First-principles data

Calculations on As2MgZn2 in P-3m1, #164 with DFT (r2SCAN) yield a K0 of 70 GPa.

With hybrid DFT (HSE06), we obtain for Ag2O10PTi2V in Pna2_1, #33 a theoretical band gap Eg of 3.48 eV.